First-principles data

- HgZnBiBr (P3m1), (11-20) surface, 4.7 Å film: PBE+D3(BJ) (remark: doubtful: it includes the strain energy of another functional's geometry) surface formation energy 0.17 J m⁻²
- (100)-oriented orthorhombic GaIn₄P₅ surface (Imm2), film thickness 6.1 Å: PET-OMat-S (machine-learned potential) surface formation energy 0.63 J m⁻²